DFT results

Task: estimate the r2SCAN result for ScAlF6 in Fm-3m.
Answer: density 2.784 g cm⁻³, avg. NN distance r_NN 1.829 Å, unit cell dimension a 7.626 Å and mean distance d_avg of the 6 nearest atoms from the Sc site 2.011 Å

Q: What does PBEsol give for Lu2NBi in P4/nmm?
A: The density is 11.22 g cm⁻³, the avg. NN distance r_NN is 2.422 Å, the unit cell dimension a is 4.402 Å, the lattice constant c is 8.755 Å and the mean radius of the first coordination shell around the lutetium site is 2.261 Å.

Q: What does r2SCAN give for BeCu2GeTe4 in I-42m?
A: The density is 5.810 g cm⁻³, the avg. NN distance r_NN is 2.521 Å, the unit cell dimension a is 5.869 Å, the lattice constant c is 11.93 Å and the mean distance d_avg of the 4 nearest atoms from the Ge site is 2.659 Å.

Task: estimate the r2SCAN result for BeMgSn2Sb4 in I-42m.
Answer: density 5.035 g cm⁻³, avg. NN distance r_NN 2.599 Å, unit cell dimension a 6.375 Å, lattice constant c 12.30 Å and mean radius of the first coordination shell around the antimony site 2.461 Å

Task: estimate the r2SCAN result for ZrSnO4 in Cmmm.
Answer: density 6.056 g cm⁻³, avg. NN distance r_NN 2.074 Å, unit cell dimension a 6.799 Å, length of lattice vector b 6.866 Å, lattice constant c 3.218 Å and mean distance d_avg of the 6 nearest atoms from the Zr site 2.098 Å

Q: What does HSE06 give for InSbTeO6 in P312?
A: The density is 5.073 g cm⁻³, the avg. NN distance r_NN is 2.047 Å, the unit cell dimension a is 5.249 Å and the mean distance d_avg of the 6 nearest atoms from the In site is 2.885 Å.

Task: estimate the PBEsol result for CdMg2S3 in I-4m2.
Answer: density 3.061 g cm⁻³, avg. NN distance r_NN 2.458 Å, unit cell dimension a 4.050 Å, lattice constant c 17.02 Å and mean distance d_avg of the 4 nearest atoms from the Mg site 2.448 Å

Q: What does PBEsol give for Fe6Sn3Si2Ge in Immm?
A: The density is 8.898 g cm⁻³, the avg. NN distance r_NN is 2.526 Å, the unit cell dimension a is 4.129 Å, the length of lattice vector b is 5.889 Å, the lattice constant c is 12.59 Å and the avg. distance from Ge to its 8 NNs is 2.570 Å.

Q: What does r2SCAN give for Be3CdSe2Te2 in Fmm2?
A: The density is 5.099 g cm⁻³, the avg. NN distance r_NN is 2.371 Å, the unit cell dimension a is 8.013 Å, the length of lattice vector b is 8.050 Å, the lattice constant c is 11.16 Å and the avg. distance from Be to its 4 NNs is 2.378 Å.

Task: estimate the r2SCAN result for NaCl-type ThN.
Answer: density 11.83 g cm⁻³, avg. NN distance r_NN 2.585 Å, unit cell dimension a 5.169 Å and mean distance d_avg of the 6 nearest atoms from the Th site 2.585 Å
As measured, it has a density of 11.9 g/cm³ and a = 5.159 Å (NaCl type, 298 K, melted, up to 1.2% oxygen impurity, Debye-Scherrer X-ray diffraction).

Task: estimate the r2SCAN result for RbScC2S4O2 in P-1.
Answer: density 2.574 g cm⁻³, avg. NN distance r_NN 1.739 Å, unit cell dimension a 5.387 Å, length of lattice vector b 5.495 Å, mean shortest distance from O to any other atom 1.253 Å and mean shortest distance from S to any other atom 1.743 Å

Q: What does r2SCAN give for Sn in Cmcm?
A: The density is 5.173 g cm⁻³, the avg. NN distance r_NN is 2.828 Å, the unit cell dimension a is 4.640 Å, the length of lattice vector b is 12.90 Å, the lattice constant c is 15.27 Å and the mean distance d_avg of the 4 nearest atoms from the Sn site is 2.848 Å.
Experimentally, Sn (A5, I41/amd) has a density of 7.3 g/cm³ (298 K).